Formula  System  Functional  Remark  Result
OH⁻ attack on a GaF2(H2O)-NHGa(OH)2(H2O) cluster representing GaN with Ga–N bond rupture in aqueous medium  3 further explicit waters, etchant at 1 mol/L, hydrolysis  ωB97M-V/SMD//B3LYP-D4  this method missed its lab check; the change with temperature is unreliable; the metal has fewer neighbors than in many solids, so may react far more easily than its film; the metal may hold too few waters; ωB97M-V's barriers on metals are below measured ones; forms with a further bridge, which can be much lower, were left out  overall free-energy barrier ΔG‡ (80 °C, largest climb from the reactants or any earlier minimum) 52.6 kJ mol⁻¹; log10 of the Eyring rate constant per bond (s⁻¹) at 80 °C and 1 M etchant 5.1
the aqueous cleavage of the Zn-S bond of Zn(OH)(H2O)2-SH (a cluster model of ZnS) by OH⁻  3 further explicit waters, etchant at 1 mol/L, hydrolysis  ωB97M-V/SMD//B3LYP-D4  this method missed its lab check; the change with temperature is unreliable; the metal has fewer neighbors than in many solids, so may react far more easily than its film; the metal may hold too few waters; ωB97M-V's barriers on metals are below measured ones  overall free-energy barrier ΔG‡ (80 °C, largest climb from the reactants or any earlier minimum) 59.4 kJ mol⁻¹; log10 of the Eyring rate constant per bond (s⁻¹) at 80 °C and 1 M etchant 4.1
Ge–O bond-breaking reaction in acid hydrolysis of SiGe oxide with H3O⁺(aq), modeled by the Ge(OH)F2-OSiH3 cluster  3 further explicit waters, etchant at 1 mol/L, associative path  ωB97M-V/SMD//B3LYP-D4  this method missed its lab check; the change with temperature is unreliable; probably too high, as the hydronium must stay beside the bond  overall free-energy barrier ΔG‡ (80 °C, largest climb from the reactants or any earlier minimum) 62.6 kJ mol⁻¹; log10 of the Eyring rate constant per bond (s⁻¹) at 80 °C and 1 M etchant 3.6; overall free-energy barrier ΔG‡ (160 °C, largest climb from the reactants or any earlier minimum) 79.5 kJ mol⁻¹; log10 of the Eyring rate constant per bond (s⁻¹) at 160 °C and 1 M etchant 3.4
Cd–Se bond cleavage in Cd(OH)(H2O)2-SeH (a cluster model of CdSe) by HBr in aqueous solution  3 further explicit waters, etchant at 1 mol/L, its parts already together, a path on which the metal first binds the new group  ωB97M-V/SMD//B3LYP-D4  this method missed its lab check; the change with temperature is unreliable; the metal has fewer neighbors than in many solids, so may react far more easily than its film; the metal may hold too few waters; ωB97M-V's barriers on metals are below measured ones  overall free-energy barrier ΔG‡ (80 °C, largest climb from the reactants or any earlier minimum) 48.4 kJ mol⁻¹; per-bond log10 TST rate (rate in s⁻¹) for 1 M preassociated etchant at T = 80 °C 5.7
the aqueous oxidation of the Si-H bond of SiH3-H by H2O2 with NH3  3 further explicit waters, etchant at 1 mol/L, its parts already together, multistep oxidation  ωB97M-V/SMD//B3LYP-D4  this method missed its lab check; the change with temperature is unreliable  overall free-energy barrier ΔG‡ (80 °C, largest climb from the reactants or any earlier minimum) 120.3 kJ mol⁻¹; per-bond log10 TST rate (rate in s⁻¹) for 1 M preassociated etchant at T = 80 °C -4.9
HF2⁻ attack on a Si(OH)3-Ge(SiH3)3 cluster representing SiGe with Si–Ge bond rupture in aqueous medium  3 further explicit waters, etchant at 1 mol/L, associative path  ωB97M-V/SMD//B3LYP-D4  this method missed its lab check; the change with temperature is unreliable; ωB97M-V's barriers for Ge and SiGe are far above those from measured etch rates  overall free-energy barrier ΔG‡ (80 °C, largest climb from the reactants or any earlier minimum) 59.2 kJ mol⁻¹; log10 of the Eyring rate constant per bond (s⁻¹) at 80 °C and 1 M etchant 4.1
low-k OSG Si-C hydrolysis (aqueous, ethylenediamine-assisted, cluster model Si(OH)F2-CH3)  3 further explicit waters, etchant at 1 mol/L, associative path  ωB97M-V/SMD//B3LYP-D4  this method missed its lab check; the change with temperature is unreliable  overall free-energy barrier ΔG‡ (80 °C, largest climb from the reactants or any earlier minimum) 151.2 kJ mol⁻¹; log10 of the Eyring rate constant per bond (s⁻¹) at 80 °C and 1 M etchant -9.5
the aqueous cleavage of the Nb-N bond of NbO(OH)2-NHNbO(OH)2 (a cluster model of the oxidised surface of a nitride of Nb) by HF with H3O⁺  3 further explicit waters, etchant at 1 mol/L, its parts already together, a path on which the metal first binds the new group  ωB97M-V/SMD//B3LYP-D4  this method missed its lab check; the change with temperature is unreliable; the metal has fewer neighbors than in many solids, so may react far more easily than its film; the metal may hold too few waters; ωB97M-V's barriers on metals are below measured ones; forms with a further bridge, which can be much lower, were left out  overall free-energy barrier ΔG‡ (80 °C, largest climb from the reactants or any earlier minimum) 28.8 kJ mol⁻¹; per-bond log10 TST rate (rate in s⁻¹) for 1 M preassociated etchant at T = 80 °C 8.6
the aqueous oxidation of the Si-Si bond of SiF3-SiH2BH3⁻ (a cluster model of boron-doped silicon) by H2O2  3 further explicit waters, etchant at 1 mol/L, multistep oxidation  ωB97M-V/SMD//B3LYP-D4  this method missed its lab check; the change with temperature is unreliable  overall free-energy barrier ΔG‡ (80 °C, largest climb from the reactants or any earlier minimum) 103.0 kJ mol⁻¹; log10 of the Eyring rate constant per bond (s⁻¹) at 80 °C and 1 M etchant -2.4
H2F3⁻ attack on a Si(CH3)3-NHSiH3 cluster representing SiCN with Si–N bond rupture in aqueous medium  3 further explicit waters, etchant at 1 mol/L, direct path with no adduct  ωB97M-V/SMD//B3LYP-D4  this method missed its lab check; the change with temperature is unreliable; ωB97M-V's Si-N barriers are far below those from measured etch rates  overall free-energy barrier ΔG‡ (80 °C, largest climb from the reactants or any earlier minimum) 62.0 kJ mol⁻¹; log10 of the Eyring rate constant per bond (s⁻¹) at 80 °C and 1 M etchant 3.7
the aqueous cleavage of the Cd-Te bond of Cd(OH)(H2O)2-TeH (a cluster model of CdTe) by HBr  3 further explicit waters, etchant at 1 mol/L, its parts already together, a path on which the metal first binds the new group  ωB97M-V/SMD//B3LYP-D4  this method missed its lab check; the change with temperature is unreliable; the metal has fewer neighbors than in many solids, so may react far more easily than its film; the metal may hold too few waters; ωB97M-V's barriers on metals are below measured ones  overall free-energy barrier ΔG‡ (80 °C, largest climb from the reactants or any earlier minimum) 48.3 kJ mol⁻¹; per-bond log10 TST rate (rate in s⁻¹) for 1 M preassociated etchant at T = 80 °C 5.7
Si–N bond cleavage in the silicon oxynitride cluster model Si(OSiH3)3-NHSiH3 by H2PO4⁻ in aqueous solution  3 further explicit waters, etchant at 1 mol/L, associative path  ωB97M-V/SMD//B3LYP-D4  this method missed its lab check; the change with temperature is unreliable; ωB97M-V's Si-N barriers are far below those from measured etch rates  overall free-energy barrier ΔG‡ (80 °C, largest climb from the reactants or any earlier minimum) 78.3 kJ mol⁻¹; log10 of the Eyring rate constant per bond (s⁻¹) at 80 °C and 1 M etchant 1.3; overall free-energy barrier ΔG‡ (160 °C, largest climb from the reactants or any earlier minimum) 97.1 kJ mol⁻¹; log10 of the Eyring rate constant per bond (s⁻¹) at 160 °C and 1 M etchant 1.2
wet-etch step in which aqueous F⁻ with NH4⁺ cleaves the Si-Si bond of SiH(SiH3)(OH)-SiH3 (cluster model of Si)  3 further explicit waters, etchant at 1 mol/L, its parts already together, associative path  ωB97M-V/SMD//B3LYP-D4  this method missed its lab check; the change with temperature is unreliable  overall free-energy barrier ΔG‡ (80 °C, largest climb from the reactants or any earlier minimum) 69.7 kJ mol⁻¹; per-bond log10 TST rate (rate in s⁻¹) for 1 M preassociated etchant at T = 80 °C 2.6
neutral aqueous hydrolysis of GeH(SiH3)2–OH (a cluster mimicking SiGe) at the Ge–O bond  3 further explicit waters, in pure water, associative path  ωB97M-V/SMD//B3LYP-D4  this method missed its lab check; the change with temperature is unreliable  overall free-energy barrier ΔG‡ (80 °C, largest climb from the reactants or any earlier minimum) 112.1 kJ mol⁻¹; per-bond log10 TST rate (rate in s⁻¹) in water alone at T = 80 °C -3.7; overall free-energy barrier ΔG‡ (160 °C, largest climb from the reactants or any earlier minimum) 124.9 kJ mol⁻¹; per-bond log10 TST rate (rate in s⁻¹) in water alone at T = 160 °C -2.1
aqueous cleavage of the Ge-O bond of Ge(GeH3)(OH)2-OGeH3 (a cluster model of germanium's native oxide) by H2O2 (keeping its O-O bond)  3 further explicit waters, etchant at 1 mol/L, associative path  ωB97M-V/SMD//B3LYP-D4  this method missed its lab check; the change with temperature is unreliable  overall free-energy barrier ΔG‡ (80 °C, largest climb from the reactants or any earlier minimum) 95.2 kJ mol⁻¹; log10 of the Eyring rate constant per bond (s⁻¹) at 80 °C and 1 M etchant -1.2
the aqueous oxidation of the Si-H bond of Si(SiH3)F2-H (a cluster model of silicon) by H2O2 with NH3  3 further explicit waters, etchant at 1 mol/L, its parts already together, multistep oxidation  ωB97M-V/SMD//B3LYP-D4  this method missed its lab check; the change with temperature is unreliable; probably too high, as this functional overestimates saddles with a long O-O bond  effective activation Gibbs energy at 80 °C (maximum rise above the lowest preceding minimum, reactants and off-path minima included) 76.9 kJ mol⁻¹; per-bond log10 TST rate (rate in s⁻¹) for 1 M preassociated etchant at T = 80 °C 1.5